Computed values

DFT-PBEsol run on Mg3Sc4Cu intermetallic (P4/mmm) finished: formation energy per atom = -0.08 eV per atom
r2SCAN+SOC run on ScZr9In2 intermetallic (P4/mmm), cadmium at the indium position, 1 in 8 (remark: doubtful: it includes the strain energy of another functional's geometry) finished: energy of substitution = 0.78 eV
r2SCAN+rVV10 run on MgPb3S3Se (P1), neutral magnesium vacancy, 32-atom cell, from the pure elements finished: defect formation energy = 4.19 eV
DFT (LDA) run on Y5InGa2 intermetallic (Fmmm) finished: density of states within about 0.4 eV of the Fermi energy = 1.087 states/eV per atom